First-principles data

Q: What does DFT-HSE06 give for PtTeBr2 in #2?
A: The calculated least direct gap is 1.52 eV, the calculated band gap with spin-orbit coupling is 1.12 eV and the calculated least direct gap with spin-orbit coupling is 1.46 eV.

Q: What does r2SCAN+U give for Ba2FeScO5 in P21/m?
A: The electron effective mass is 12.00 m_e.

Q: What does r2SCAN + spin-orbit coupling give for potassium silver thorium sulfide (KAgThS3) in #63?
A: The valence spin splitting is 0.00 meV, the valence spin splitting coefficient α is 0.00 eV Å, the conduction spin splitting is 0.00 meV and the conduction spin splitting coefficient α is 0.00 eV Å.

Q: What does DFT-r2SCAN give for the Mg-Zn-Ga compound Mg4ZnGa in #166?
A: The reflectance (450 nm) is 73 %, the reflectance (550 nm) is 51 %, the reflectance (633 nm) is 32 % and the reflectance (650 nm) is 47 %.

Q: What does r2SCAN+rVV10 give for C3H6N6O5 in P21/c?
A: The formation energy is -0.27 eV/atom.

Task: estimate the DFT-HSE06 result for rubidium silver iodide (RbAgI4) in #12.
Answer: calculated least direct gap 2.06 eV, calculated band gap with spin-orbit coupling 1.85 eV and calculated least direct gap with spin-orbit coupling 1.92 eV

Q: What does r2SCAN + spin-orbit coupling give for Ba3In2P4 in C2/c?
A: The valence spin splitting is 0.00 meV, the valence spin splitting coefficient α is 0.00 eV Å, the conduction spin splitting is 0.00 meV and the conduction spin splitting coefficient α is 0.00 eV Å.

Task: estimate the r2SCAN+rVV10 result for Ca6As2PBr3 in C2/m.
Answer: electron effective mass 0.47 m_e

Q: What does r2SCAN+rVV10 give for C8H12FeK2N12 in #148?
A: The hole mass (in the ab plane) is 37 m_e and the hole mass (along c) is 21 m_e.

Task: estimate the r2SCAN+rVV10 result for C11H9BrCl2O2 in #2.
Answer: electron mass (at 11° from [1−10]) 3.8 m_e, electron mass (at 11° from [11−1]) 7.7 m_e and electron mass (at 8° from [101]) 18 m_e

Q: What does r2SCAN+rVV10 shifted to the HSE06 gap give for Bi2OS2 in P4/nmm?
A: The refractive index at long wavelengths is 3.61, the electronic permittivity is 13.0, the refractive index at 589 nm is 4.39, the birefringence at long wavelengths is 0.887, the birefringence at 589 nm is 1.294 and the onset of direct absorption at 1 per μm is 1.28 eV.

Task: estimate the DFT-r2SCAN result for the Ca-Ru compound Ca3Ru in #62.
Answer: states at the Fermi level 0.58 per eV per atom

Q: What does DFT-r2SCAN give for lanthanum iron zinc carbide (La2FeZnC) in #123?
A: The unscreened plasma energy of free electrons is 2.62 eV, the least unscreened plasma energy over polarisations is 1.97 eV, the lowest plasmon is 12.96 eV, the plasmonic quality −ε1/ε2 at 633 nm is 0.10, the sunlight absorbed by an opaque piece is 43 % and the daylight through a 10 nm film is 27 %.

Task: estimate the r2SCAN+rVV10 result for C14H14N8NiO2 in #14.
Answer: quadrupole coupling size (O) 11.4 MHz and highest NQR line (O) 3.35 MHz

Task: estimate the r2SCAN+U result for Mg2Ni3O8 in C2/m.
Answer: hole mass (normal to the ab plane) 6.7 m_e, hole mass (along a) 8.9 m_e and hole mass (along b) 11 m_e

Task: estimate the r2SCAN+rVV10 result for cesium actinium mercury selenide (CsAcHgSe3) in #63.
Answer: electrons per atom (filled shells, Cs 5p) 6.0, band centre from the valence band top (filled shells, Cs 5p) -7.65 eV, electrons per atom (filled shells, Hg 5d) 9.9, band centre from the valence band top (filled shells, Hg 5d) -6.28 eV, electrons per atom (filled shells, Ac 6d) 1.9 and electrons per atom (filled shells, Ac 5f) 0.5